Calculated properties

AlAs, ruthenium-on-aluminum substitution
functional: r²SCAN
distance from the Ru atom to its nearest neighbour, As (charge +1): 2.40 Å
displacement of the Ru atom from the lattice site (charge +1): 0.06 Å
distance from the Ru atom to its nearest neighbour, As (charge 0): 2.41 Å
displacement of the Ru atom from the lattice site (charge 0): 0.06 Å

In3AlAs4 [P-43m], ruthenium-on-indium substitution, an ordered alloy
functional: HSE06
distance from the Ru atom to its nearest neighbour, As (charge 0): 2.41 Å
displacement of the Ru atom from the lattice site (charge 0): 0.12 Å
distance from the Ru atom to its nearest neighbour, As (charge -1): 2.44 Å
displacement of the Ru atom from the lattice site (charge -1): 0.01 Å

GeAsSe [Pnna], interstitial ruthenium atom
functional: DD-RSH-CAM
distance from the Ru atom to its nearest neighbour, As (charge +3): 2.31 Å
distance from the Ru atom to its nearest neighbour, As (charge +2): 2.26 Å
distance from the Ru atom to its nearest neighbour, As (charge +1): 2.28 Å
distance from the Ru atom to its nearest neighbour, As (charge 0): 2.28 Å
distance from the Ru atom to its nearest neighbour, As (charge -1): 2.26 Å
distance from the Ru atom to its nearest neighbour, Ge (charge -2): 2.31 Å

GaAs, ruthenium-on-gallium substitution
functional: r²SCAN
distance from the Ru atom to its nearest neighbour, As (charge +1): 2.39 Å
displacement of the Ru atom from the lattice site (charge +1): 0.07 Å
distance from the Ru atom to its nearest neighbour, As (charge 0): 2.39 Å
displacement of the Ru atom from the lattice site (charge 0): 0.05 Å

CuAu-ordered GaAlAs2, ruthenium-on-gallium substitution, an ordered alloy
functional: HSE06
distance from the Ru atom to its nearest neighbour, As (charge -2): 2.44 Å
displacement of the Ru atom from the lattice site (charge -2): 0.01 Å